Calculated properties

| formula | space group | functional | energy of formation [eV per atom] |
|---|---|---|---|
| BaLaBS4 | C2/m | r²SCAN | -1.86 |